HSE06+D3 run on monoclinic MgSbSe2I [P2_1/m, monoclinic] finished: magnetic moment per atom = 0.0 μ_B/atom